Computed values

We ran HSE on RuW2Mo3 (space group P4/mmm) and found that its volume is 15.3 Å^3/atom.
When Cu2BeGeSe2S2 (space group C2) is calculated with GGA-PBEsol, the highest zone-center phonon frequency of the computed cell is 543.5 cm⁻¹ and the ΔH_mix relative to BeCu2GeS4 (I-42m) and BeCu2GeSe4 (I-42m) is 3.452 meV/atom.
We ran HSE on SiGeN2O (space group P1) ((001) plane strained biaxially by +1.5%) (remark: without LO-TO splitting) and found that its highest optical phonon frequency at Γ is 965 cm⁻¹.
We ran HSE on Ru3Nb2Ca (space group P4/mmm) and found that its computed bandgap is 0.00 eV.
When rock-salt hafnium(III) nitride (space group Fm-3m) (+5.4% shear deformation between [110] and [001]) is calculated with PET-OMAD-S (machine-learned potential), the strain energy is 11.73 meV/atom and the τ is 5.621 GPa.
When MgSrAsH (space group P3m1) is calculated with DFT-LDA (remark: doubtful: it relaxed to a cell whose proportions differ from the given one's by over 8%; without LO-TO splitting), the highest optical phonon frequency at Γ is 813 cm⁻¹.
We ran TPSSh on Bi2GaInO8 (space group P-1) and found that its computed Eg^dir is 0.580 eV.
When BiBa2K2Sb (space group P-4m2) (-2.25% biaxial (100) strain at constant perpendicular cell length) is calculated with GGA-PBEsol (remark: doubtful), the static relative permittivity is 9.6.
We ran r2SCAN+rVV10 on Ni2Cu2Al (space group I4/mmm) (-2% biaxial strain in the (001) plane) and found that its density of states within about 0.2 eV of the Fermi energy is 0.386 states/eV per atom, its strain energy is 1.823 meV/atom and its average in-plane stress (tensile positive) is -0.744 GPa.
When FeAgNaBr4 (space group P2/m) is calculated with r²SCAN, the heat of formation is -1.04 eV per atom.
We ran HSE on PbSr3O4 (space group I4mm) and found that its hole effective mass mh* harmonically averaged over directions is 0.395 m_0.
We ran GGA-PBEsol on PdAgO2 (space group Pmmm) and found that its volume is 13.4 Å^3/atom.
We ran r²SCAN on Al2ZnW (space group I4/mmm) and found that its volume is 14.6 Å^3/atom.
We ran HSE on NiHfP (space group P-6m2) ((0001) plane strained biaxially by -2.4%) and found that its computed bandgap is 0.00 eV.
When Pt3Cs2Se4 (space group Fmmm) is calculated with GGA-PBEsol, the lowest ω_opt(Γ) (< 0 if imaginary) is 43.78 cm⁻¹.
We ran r2SCAN+SOC on Nb3CuAu2Zn6 (space group Cmmm) (-3.6% uniaxial strain along [010]) and found that its computed bandgap is 0.00 eV.
We ran HSE on Mg2BaP2 (space group P-3m1) and found that its computed Eg^dir is 2.486 eV.
We ran PET-MAD-S 1.6 (machine-learned potential) on Pt6Cd3Ag (space group Pm) and found that its shear sound speed (polycrystalline) is 1.700 km/s and its Debye temperature from elastic constants is 223.9 K.
When Sn2BeMgP2As2 (space group P1) ((001) plane strained biaxially by +1%) is calculated with r²SCAN, the volume is 23.8 Å^3/atom.
When V6Pd2CuAu (space group Amm2) (-2% uniaxial strain along [001]) is calculated with HSE, the density of states within about 0.2 eV of the Fermi energy is 0.543 states/eV per atom, the strain energy is 1.722 meV/atom and the σ (uniaxial, tension positive) is -1.962 GPa.
We ran vdW-DF-cx on niobium(IV) fluoride (space group I4/mmm) (+2% strain along [100], no Poisson relaxation) and found that its density of states within about 0.2 eV of the Fermi energy is 0.658 states/eV per atom, its strain energy is 4.457 meV/atom and its σ (uniaxial, tension positive) is 5.121 GPa.
When CdSiN2 (space group I-42d) (external pressure of 2 GPa) is calculated with PET-OMAD-S+D3(BJ) (machine-learned potential), the lowest ω_opt(Γ) (< 0 if imaginary) is 104.6 cm⁻¹, the average κL at 300 K is 26.70 W/m-K, the in-plane (⊥ c) lattice thermal conductivity at 300 K is 28.01 W/m-K, the κL along the c axis at 300 K is 24.09 W/m-K and the mean phonon thermal conductivity κph at 300 K, excluding phonon-isotope scattering is 28.32 W/m-K.
When Al6NbZr (space group Cmmm) is calculated with HISS+SOC, the computed bandgap is 0.00 eV.
We ran DFT-LDA on MoW3Se8 (space group P-6m2) and found that its volume is 19.6 Å^3/atom.